First-principles data

SrRhGe₂ in Cmcm
functional: DFT (r2SCAN)
unscreened plasma energy of free electrons: 4.54 eV
least unscreened plasma energy over polarisations: 3.16 eV
lowest plasmon: 13.96 eV
plasmonic quality −ε1/ε2 at 633 nm: 0.52
sunlight absorbed by an opaque piece: 42 %
daylight through a 10 nm film: 40 %

GaTh₅Se₄ in I4/m
functional: r2SCAN+rVV10
resistivity times mean free path along worst axis: 24.5 ×10⁻¹⁶ Ω m²

Ti₂BiSb₃ in Fmm2
functional: DFT (r2SCAN)
bulk modulus: 90 GPa

Na₃AcSb₂Se₆ in C2/m
functional: r2SCAN+rVV10 shifted to the HSE06 gap
refractive index at 589 nm (perpendicular to the ab plane): 3.27
refractive index at 589 nm (along b): 3.64
refractive index at 589 nm (along a): 3.66